Calculated properties

With DD-r2SCAN, we obtain for Y on Al's site next to a vacancy of Al in wurtzite AlN in P63mc (net spin 2 μB at charge -1 and 1 μB at charge -2, in a metastable form at charge -1) (remark: the carrier changes its orbital on the way; such barriers missed their lab check, and real ones can be far lower) a Marcus-theory energy barrier to hole capture, initial charge -2 of 1.10 eV.